DFT results

PdBa2O2I2 (I4/mmm) / r2SCAN+rVV10 / magnetic moment 0.00 Bohr magnetons per atom
AlSmCaO4 (I4mm) / r2SCAN+rVV10 (remark: 4f moments left out) / magnetic moment 0.00 Bohr magnetons per atom
Al2O2BrCl (Pmm2) / r2SCAN meta-GGA / magnetic moment 0.00 Bohr magnetons per atom
BiAlF6 (P4122) / PBE0 / magnetic moment 0.00 Bohr magnetons per atom
Pb3InTe4 (Fm-3m) / r2SCAN+rVV10 / magnetic moment 0.00 Bohr magnetons per atom
In7SrK2 (Cmcm) / r2SCAN meta-GGA / magnetic moment 0.00 Bohr magnetons per atom
UOs2Si2 (I4/mmm) / DFT (PBE) / magnetic moment 0.00 Bohr magnetons per atom
Cs2KCuF6 (Fm-3m) / DFT (PBE) / magnetic moment 0.00 Bohr magnetons per atom
Sn2OF5 (C2/m) / r2SCAN meta-GGA / magnetic moment 0.00 Bohr magnetons per atom
ZrAs2 (Pnma) / DFT (PBE) / magnetic moment 0.00 Bohr magnetons per atom
PdCs3H5 (P4/mbm) / r2SCAN meta-GGA / magnetic moment 0.00 Bohr magnetons per atom
Be2AsI (C2/m) / r2SCAN+rVV10 / magnetic moment 0.00 Bohr magnetons per atom
WTa2Yb2Ge4 (P21/c) / r2SCAN meta-GGA / magnetic moment 0.00 Bohr magnetons per atom
cubic CdTlF3 / DFT (PBE) / magnetic moment 0.00 Bohr magnetons per atom
KSrSb (Pnma) / r2SCAN+rVV10 / magnetic moment 0.00 Bohr magnetons per atom
Cs2CoVCl6 (P-3m1) / r2SCAN+U+rVV10 / magnetic moment 0.00 Bohr magnetons per atom
orthorhombic Ca2Ge / r2SCAN+rVV10 / magnetic moment 0.00 Bohr magnetons per atom
SrDy2O4 (Pnma) / HSE06 hybrid DFT (remark: 4f moments left out) / magnetic moment 0.00 Bohr magnetons per atom
Sr2BaB2N4 (I4/mmm) / r2SCAN+rVV10 / magnetic moment 0.00 Bohr magnetons per atom
ReB (P-6m2) / DFT (PBE) / magnetic moment 0.00 Bohr magnetons per atom
spinel VMn2O4 / r2SCAN meta-GGA (remark: the magnetic order is undecided) / magnetic moment 0.86 Bohr magnetons per atom
AuAlO3 (C2/m) / r2SCAN+rVV10 / magnetic moment 0.00 Bohr magnetons per atom
BeC2O (P-6m2) / DFT (PBE) / magnetic moment 0.00 Bohr magnetons per atom
Li2TeCl6 (P-31m) / r2SCAN meta-GGA / magnetic moment 0.00 Bohr magnetons per atom
PdTi (Cmcm) / r2SCAN meta-GGA / magnetic moment 0.00 Bohr magnetons per atom
CrVO4-type VPO4 (Cmcm) / r2SCAN meta-GGA / magnetic moment 0.00 Bohr magnetons per atom
GaV7 (Pm-3) / DFT (PBE) / magnetic moment 0.00 Bohr magnetons per atom
MgSrSi (Pnma) / DFT (PBE) / magnetic moment 0.00 Bohr magnetons per atom
RhErGe (Pnma) / r2SCAN meta-GGA (remark: 4f moments left out) / magnetic moment 0.00 Bohr magnetons per atom
Os2TiSi2 (I4/mmm) / DFT (PBE) / magnetic moment 0.00 Bohr magnetons per atom
Sr2CdC6N6 (C2) / r2SCAN meta-GGA / magnetic moment 0.00 Bohr magnetons per atom
Au2Fe6NbGe4 (P6/mmm) / r2SCAN meta-GGA / magnetic moment 0.00 Bohr magnetons per atom